DFT results

Q: What does r2SCAN give for orthorhombic ZnSr2Si (Amm2)?
A: The mean Bader basin volume (Sr) is 23.1 Å³, the mean Bader basin volume (Zn) is 33.7 Å³ and the mean Bader basin volume (Si) is 39.0 Å³.

Q: What does r2SCAN give for orthorhombic ZnPdMg2 (Cmcm)?
A: The volume is 17.0 Å³/atom.

Task: estimate the r2SCAN result for orthorhombic CuPd3 (Imm2).
Answer: interband ε2 (3 eV) 11 and interband ε2 (5 eV) 6.0

Q: What does r2SCAN+rVV10 shifted to the HSE06 gap give for monoclinic AlYBaTe4 (P21/m)?
A: The refractive index at long wavelengths is 2.71, the electronic permittivity is 7.37, the refractive index at 589 nm is 3.05, the birefringence at long wavelengths is 0.063, the birefringence at 589 nm is 0.111 and the onset of direct absorption at 1 per μm is 2.36 eV.

Task: estimate the r2SCAN+U result for modified pyrochlore Fe2RbF6.
Answer: largest spin moment within a sphere 4.06 μB, mean spin splitting in the top 1 eV of filled states 0.002 eV, mean spin splitting in the bottom 1 eV of empty states 0.001 eV and best other order less best altermagnet 0.2 meV per magnetic atom

Task: estimate the HSE06 result for monoclinic Pu2ThSe3 (C2/m).
Answer: computed band gap 0.00 eV

Task: estimate the r2SCAN+rVV10 result for tetragonal Fr2PoBr2Cl4 (I4/mmm).
Answer: mean Bader charge (Fr) 0.88 e, mean Bader charge (Po) 1.87 e, mean Bader charge (Br) -0.55 e and mean Bader charge (Cl) -0.63 e

Task: estimate the r2SCAN result for hexagonal Sc2YB6 (P6/mmm).
Answer: interband ε2 (0.5 eV) 3.2, interband ε2 (0.75 eV) 1.0, interband ε2 (1 eV) 0.81, interband ε2 (1.25 eV) 1.4, interband ε2 (1.5 eV) 3.3 and interband ε2 (2 eV) 8.2